First-principles data

1. sapphire (Al2O3), complex of Cu at an interstitial site and substitutional Ca on the Al site, charge -1, spin 1/2, about C3 symmetry, nucleus: O with 4 Al at 1.83 to 2.02 Å, 4.82 Å from the atom with the most spin, mean of 3 alike: r²SCAN on HSE06 geometries (remark: this charge is never the stable one; in a test radical the isotropic part was over 25% off the all-electron value) ¹⁷O isotropic hyperfine coupling constant -7.28 MHz, ¹⁷O anisotropic hfi parameter (A∥ − a)/2 -0.29 MHz
2. monoclinic ZrO2, complex of substitutional Ta on the Zr site and substitutional La on the Zr site, charge -1, spin 1/2, about C1 symmetry, nucleus: O with 1 Ta at 2.14 Å and 3 Zr at 2.17 to 2.26 Å, 2.14 Å from the atom with the most spin: r²SCAN on HSE06 geometries (remark: in a test radical the isotropic part was over 25% off the all-electron value) ¹⁷O isotropic hyperfine coupling constant -1.94 MHz, ¹⁷O anisotropic hfi parameter (A∥ − a)/2 -3.23 MHz
3. ferroelectric orthorhombic HfO2, complex of H at an interstitial site and substitutional Al on the Hf site, charge +1, spin 1/2, about C1 symmetry, nucleus: O with 3 Hf at 2.08 to 2.20 Å and 1 O at 2.29 Å, 2.29 Å from the atom with the most spin: r²SCAN on HSE06 geometries (remark: a lower, rearranged state exists; the electron may be partly the host's own; in a test radical the isotropic part was over 25% off the all-electron value) ¹⁷O isotropic hyperfine coupling constant -64.6 MHz, ¹⁷O anisotropic hfi parameter (A∥ − a)/2 -53.7 MHz